According to ωB97M-V//ωB97X-D3(BJ), gaseous CHF2Br (name: bromodifluoromethane) has an ionization energy without geometry relaxation of 11.32 eV and an adiabatic ionization energy of 10.88 eV.
According to ωB97M-V//ωB97X-D3(BJ), gaseous C2F5Br (name: bromopentafluoroethane) has an ionization energy without geometry relaxation of 11.68 eV and an adiabatic ionization energy of 11.23 eV.
According to ωB97M-V//ωB97X-D3(BJ), gaseous Mo(CO)2(PF3) (name: dicarbonyl(trifluorophosphine)molybdenum) (remark: not checked against measurements) has an ionization energy without geometry relaxation of 8.22 eV, an adiabatic ionization energy of 7.79 eV, a vertical EA of 1.17 eV, an adiabatic electron affinity EA_ad of 1.27 eV and an anion VDE of 1.35 eV.
According to B2GP-PLYP-D3(BJ)//ωB97X-D3(BJ), gaseous W(OMe)4 (name: tetramethoxotungsten) (remark: not checked against measurements) has an ionization energy without geometry relaxation of 6.62 eV, an adiabatic ionization energy of 5.98 eV, an adiabatic electron affinity EA_ad of 0.16 eV and an anion VDE of 1.08 eV.
At the PBE0-D3(BJ)//ωB97X-D3(BJ) level, gaseous SiH3(iPr-amd) (name: (N,N'-diisopropylacetamidinato)silane) (remark: not checked against measurements) shows an ionization energy without geometry relaxation of 7.76 eV and an AIE (cation rearranges) of 6.87 eV.
At the r2SCAN-D4//ωB97X-D3(BJ) level, gaseous CoH (name: cobalt monohydride) (remark: not checked against measurements) shows an ionization energy without geometry relaxation of 8.18 eV, an adiabatic ionization energy of 8.19 eV and a vertical EA of 0.72 eV.
At the ωB97M-V//ωB97X-D3(BJ) level, gaseous SnCl2(SMe2) (name: dichloro(dimethyl sulfide)tin) (remark: not checked against measurements) shows an ionization energy without geometry relaxation of 8.89 eV, an adiabatic ionization energy of 8.48 eV, an AEA (anion consists of loosely bound fragments) of 1.10 eV and an E(neutral) − E(anion) at the optimised anion geometry (weakly bound fragments) of 2.02 eV.
At the r2SCAN-D4//ωB97X-D3(BJ) level, gaseous Si(O)Me2 (name: dimethyloxosilicon) (remark: not checked against measurements) shows an ionization energy without geometry relaxation of 9.59 eV, an adiabatic ionization energy of 9.26 eV, an adiabatic electron affinity EA_ad of 0.48 eV and an anion VDE of 1.33 eV.
According to PBE0-D3(BJ)//ωB97X-D3(BJ), gaseous TeO3 (name: tellurium trioxide) (remark: not checked against measurements) has an ionization energy without geometry relaxation of 12.25 eV, an adiabatic ionization energy of 11.30 eV, a vertical EA of 2.51 eV and an anion VDE of 4.44 eV.
At the PBE0-D3(BJ)//ωB97X-D3(BJ) level, gaseous Co(SiH3)(CO) (name: carbonyl(silyl)cobalt) (remark: not checked against measurements) shows an ionization energy without geometry relaxation of 8.65 eV, an adiabatic ionization energy of 7.60 eV, a vertical EA of 1.07 eV and an adiabatic electron affinity EA_ad of 1.45 eV.
At the ωB97M-V//ωB97X-D3(BJ) level, gaseous SnMe3(SiMe3) (name: trimethyl(trimethylsilyl)tin) (remark: not checked against measurements) shows an ionization energy without geometry relaxation of 8.41 eV and an adiabatic ionization energy of 7.60 eV.
According to PBE0-D3(BJ)//ωB97X-D3(BJ), gaseous Rh(MeCp)2 (name: bis(methylcyclopentadienyl)rhodium) (remark: not checked against measurements) has an ionization energy without geometry relaxation of 4.75 eV and an adiabatic ionization energy of 4.51 eV.